Within PET-OMat-S (machine-learned potential), CoIn<sub>3</sub>Ni<sub>2</sub> [P4/mmm, No. 123] is found to have a wavenumber of the lowest-lying optical phonon at the Brillouin zone centre (negative if imaginary) of 78.56 cm-1.
AlCu<sub>2</sub>SSe<sub>3</sub>Tl [P1, No. 1] was studied in DFT (r2SCAN), where its E<sub>f</sub> equals -0.55 eV atom⁻¹.
Within PET-OMat-S (machine-learned potential), Al<sub>3</sub>GeRu<sub>4</sub> [P4/mmm, No. 123] is found to have an isotropic shear modulus μ (Hill approximation) of 91.49 GPa, a VRH Young's modulus of 237.9 GPa, a c<sub>11</sub> of 317.6 GPa, a c<sub>12</sub> of 140.8 GPa, a c<sub>13</sub> of 138.5 GPa and a c<sub>33</sub> of 314.8 GPa.
Within vdW-DF2, CuAu-ordered copper indium disulfide [P-4m2, No. 115] is found to have a wavenumber of the lowest-lying optical phonon at the Brillouin zone centre (negative if imaginary) of 57.96 cm-1.
Within DFT-PBEsol, AlAs<sub>2</sub>B<sub>4</sub>P<sub>3</sub> [R3m, No. 160] is found to have a V/N of 13.9 Å³ per atom.
CuCrO2 [Cmcm] (+1.5% uniaxial strain along [100]) was studied in optPBE-vdW, where its total magnetic moment per atom equals 0.00 Bohr magnetons per atom.
Within hybrid DFT (HSE06), Mo2Ru3Cu2Rh [Amm2] is found to have a V/N of 13.4 Å³ per atom.
Within M06, As<sub>3</sub>Ga<sub>3</sub>InSb [Amm2, No. 38] (at 2 GPa) is found to have a theoretical direct band gap of 1.278 eV.
AlBiS<sub>6</sub>Sb<sub>2</sub> [R3m, No. 160] was studied in PET-OMAD-S+D3(BJ) (machine-learned potential), where its E<sub>f</sub> equals -0.57 eV atom⁻¹.
Within vdW-DF2, NiRu<sub>2</sub> [P-62m, No. 189] is found to have a V/N of 13.9 Å³ per atom.
Within DFT-PBEsol, GeMgS<sub>2</sub> [R-3m, No. 166] is found to have a V/N of 18.6 Å³ per atom.
Within DFT (LDA), Zn2GaPN4 [I-4] (+3% biaxial strain in the (001) plane) is found to have an energy relative to the unstrained structure of 14.60 meV atom⁻¹ and an average in-plane stress (tensile positive) of 7.253 GPa.
Cu2ZrCl6 [R-3] was studied in PET-OMat-S+D3(BJ) (machine-learned potential), where its c<sub>44</sub> equals 6.92 GPa and its polycrystalline Poisson's ratio ν (Hill average) equals 0.306.
Pb<sub>2</sub>S<sub>2</sub>SeSn [C2/c, No. 15] was studied in DFT (r2SCAN), where its wavenumber of the lowest-lying optical phonon at the Brillouin zone centre (negative if imaginary) equals -115.2 cm-1.
Within DFT-PBEsol, CuPt<sub>2</sub>W [P4/mmm, No. 123] is found to have a bulk resistivity at room temperature of 9.9 uOhm cm.
ZnCdHg2SeTe3 [Pmm2] was studied in hybrid DFT (HSE06), where its average distance from Zn to its 4 nearest neighbors equals 2.619 Å.